Computed values

[DFT-HSE06] amorphous In–Ga–Zn–O (14.3 at.% In, 14.3 at.% Ga, 14.3 at.% Zn and 57.1 at.% O), Mo_In, averaged over sites (remark: this method failed its lab check; a learned potential made the glass): effective U for charge state +2 = 0.69 eV, effective U for charge state +1 = 0.70 eV
[DFT-HSE06] amorphous HfSiO4, interstitial Ag, mean over sites (remark: this method failed its lab check; a learned potential made the glass): effective U for charge state 0 = -0.51 eV
[DFT-HSE06] amorphous Ta2O5, interstitial Co, mean over sites (remark: this method failed its lab check; a learned potential made the glass): effective U for charge state +2 = 2.74 eV
[DFT-HSE06] amorphous Y–O (40 at.% Y and 60 at.% O), Ta_Y, averaged over sites (remark: this method failed its lab check; a learned potential made the glass): effective U for charge state +1 = -0.19 eV